monoclinic zirconium(IV) oxide, Ge_Zr–Cl_O center, charge 0, spin 1/2, on the O site with 3 Zr at a mean 2.09 Å, about C1 symmetry, nucleus: O with 3 Zr at 2.13 to 2.28 Å and 1 Ge at 2.16 Å, 2.16 Å from the atom with the most spin by r2SCAN on HSE06 geometries (remark: this charge is never the stable one) -> ¹⁷O quadrupole coupling constant -2.17 MHz, atomic spin population (Voronoi partitioning) 0.106 electrons
alpha-aluminum(III) oxide, F_O–Cl_O center, charge -1, spin 1/2, about C1 symmetry, nucleus: O with 3 Al at 1.76 to 1.85 Å, 2.6 Å from the atom with the most spin by r2SCAN on HSE06 geometries (remark: this charge is never the stable one) -> ¹⁷O quadrupole coupling constant 3.33 MHz, atomic spin population (Voronoi partitioning) 0.049 electrons
monoclinic HfO2 (space group P21/c), Nb on Hf's site next to Sr on Hf's site, charge 0, spin 1/2, about C1 symmetry, nucleus: O with 1 O at 2.08 Å and 4 Hf at 2.19 to 2.46 Å, 2.08 Å from the atom with the most spin by r2SCAN on HSE06 geometries (remark: this charge is never the stable one) -> ¹⁷O quadrupole coupling constant -6.19 MHz, atomic spin population (Voronoi partitioning) 0.416 electrons
hafnium zirconate (space group No. 7), Ti_Hf–F_O center, polar orthorhombic phase, Hf and Zr in alternate (001) planes, charge +2, spin 1/2, on the O site with 1 Hf and 2 Zr at a mean 2.11 Å, about C1 symmetry, nucleus: O with 2 Hf at 2.02 to 2.20 Å and 1 Zr at 2.15 Å, 4.99 Å from the atom with the most spin by r2SCAN on HSE06 geometries -> ¹⁷O quadrupole coupling constant 1.54 MHz, atomic spin population (Voronoi partitioning) 0.022 electrons